According to r2SCAN, F substituting for O (site 2 of 5) in K2N2O5 (P1) (1 in 20) has a net spin magnetization integrated over the cell of 1 μB and a maximum site-projected spin moment of 0.317 μB.
At the HSE06 level, a neutral aluminum-on-phosphorus antisite (site 3 of 7) in monoclinic In$_{4}$Ga$_{2}$AlP$_{7}$ (No. 8) (42-atom host supercell) (remark: doubtful) shows a net spin magnetization integrated over the cell of 2 μB.
At the PBEsol level, strontium replacing vanadium in ilmenite-type CuVO$_{3}$ (No. 148) (1/8 substitution) shows a net spin magnetization integrated over the cell of 3 μB and a maximum site-projected spin moment of 0.323 μB.
According to HSE06, a neutral zinc vacancy defect (site 4 of 7) in trigonal CdZn$_{7}$S$_{6}$Se$_{2}$ (No. 156) (48-atom host supercell) (remark: doubtful: differences from other cells or methods may come from unequal k-meshes, smearings or other settings) has a net spin magnetization integrated over the cell of 0.000 μB and a maximum site-projected spin moment of 0.000 μB.
At the HSE06 level, antimony replacing zinc in tetragonal Mg$_{2}$HgZnS$_{4}$ (No. 121) (1/5 substitution) (remark: doubtful) shows a net spin magnetization integrated over the cell of 1 μB.
According to r2SCAN, F substituting for O (site 1 of 2) in Mn2InTaO6 (R3) (1 in 24) (remark: doubtful) has a net spin magnetization integrated over the cell of 0.407 μB and a maximum site-projected spin moment of 4.320 μB.
At the PBEsol level, a neutral indium vacancy defect (site 1 of 3) in monoclinic In$_{3}$Ga$_{5}$N$_{8}$ (No. 6) (32-atom host supercell) (remark: doubtful: the moment doesn't fit the electron count, so bands are partly filled on this k-mesh) shows a net spin magnetization integrated over the cell of 2.892 μB and a maximum site-projected spin moment of 0.547 μB.
According to HSE06, Hf substituting for Nb in K2TaNbO6 (I4mm) (1 in 4) (remark: doubtful) has a net spin magnetization integrated over the cell of 0.000 μB and a maximum site-projected spin moment of 0.028 μB.
At the r2SCAN+rVV10 level, bromine replacing tellurium (site 2 of 5) in triclinic WMo$_{3}$Se$_{3}$Te$_{5}$ (No. 1) (1/10 substitution) shows a net spin magnetization integrated over the cell of 1 μB and a maximum site-projected spin moment of 0.328 μB.
At the r2SCAN level, Cl substituting for Te in Ag2ZnSnS3Te (P1) (1 in 5) (remark: doubtful: two programs disagree under PBEsol) shows a net spin magnetization integrated over the cell of 0.961 μB.
At the r2SCAN level, antimony replacing titanium in orthorhombic Zr$_{2}$TiSiO$_{8}$ (No. 35) (1/4 substitution) shows a net spin magnetization integrated over the cell of 1 μB and a maximum site-projected spin moment of 0.598 μB.
At the r2SCAN+rVV10 level, a neutral phosphorus vacancy defect in rhombohedral Na$_{2}$Li$_{2}$SrP$_{2}$ (No. 166) (49-atom host supercell) (remark: doubtful) shows a net spin magnetization integrated over the cell of 0.250 μB and a maximum site-projected spin moment of 0.009 μB.